First-principles data

DFT (LDA) gives WVSeTe₃ (space group P3m1) (remark: doubtful: it includes the strain energy of another functional's geometry) a heat of formation of -0.25 eV per atom.
DFT-PBEsol predicts that Mn4SnN4 (space group P-43m) (remark: doubtful) has a heat of formation of -0.03 eV per atom.
vdW-DF-cx predicts that Sn3ZnO4 (space group P4mm) has a heat of formation of -1.40 eV per atom.
optB88-vdW predicts that V₆CuNi (space group Pm3̄) has a heat of formation of -0.06 eV per atom.
DFT-PBE predicts that Li4CuMnO4 (space group P2/m) has a heat of formation of -1.52 eV per atom.
TPSS predicts that CaGe₂ (calcium digermanide) (space group P3̄m1) (remark: doubtful: it includes the strain energy of another functional's geometry) has a heat of formation of -0.52 eV per atom.
DFT-PBEsol gives AgHgH₃ (space group Pm3̄m) a heat of formation of 0.63 eV per atom.
PET-OMat-S (machine-learned potential) gives AgPbN (space group P63mc) a heat of formation of 0.71 eV per atom.
DFT-PBE predicts that In₃GaAs₂P₂ (space group R3m) has a heat of formation of -0.24 eV per atom.
PET-OMAD-S (machine-learned potential) predicts that PbSi₃C₃Sn (space group Pmm2) has a heat of formation of 0.31 eV per atom.
DFT (r2SCAN) gives LaYPt₄Sn₄ (space group P4mm) (remark: doubtful: it includes the strain energy of another functional's geometry) a heat of formation of -0.93 eV per atom.
DFT-PBE predicts that GaAl₅N₆ (space group P31m) has a heat of formation of -1.25 eV per atom.
DFT (r2SCAN) predicts that PbMgS2 (space group I4/mcm) has a heat of formation of -1.01 eV per atom.
MACE-MPA-0 (machine-learned potential) gives Mg₄SnSe₄Te (space group R3m) (remark: doubtful: it includes the strain energy of another functional's geometry) a heat of formation of -0.99 eV per atom.
DFT (LDA) gives ordered Mg₀.₅Zn₀.₅O (space group Imma) a heat of formation of -2.38 eV per atom.
SevenNet-0 (machine-learned potential) predicts that Ni2Cu (space group I4/mmm) has a heat of formation of 0.42 eV per atom.
rev-vdW-DF2 gives LaCoO₂S (space group Pmm2) a heat of formation of -1.97 eV per atom.
DFT-PBE predicts that TiBiRu₂O₆ (space group R3) (remark: doubtful: it includes the strain energy of another functional's geometry) has a heat of formation of -1.37 eV per atom.
DFT-PBE predicts that SiSn (space group P-3m1) has a heat of formation of 0.25 eV per atom.
DFT-PBE gives Rh₃Si₂Se₂ (space group R3̄m) (remark: doubtful: it includes the strain energy of another functional's geometry) a heat of formation of -0.19 eV per atom.
rVV10 predicts that WMoS₂Te₂ (space group P3m1) has a heat of formation of -0.45 eV per atom.
DFT-PBE predicts that Sr2ZrNbO6 (space group P4/mmm) (started as P4mm) has a heat of formation of -3.05 eV per atom.
SevenNet-0 (machine-learned potential) gives In₃Li₅O₄ (space group C2/m) a heat of formation of -1.13 eV per atom.
DFT (LDA) gives ScLuO₃ (space group R3̄c) a heat of formation of -3.63 eV per atom.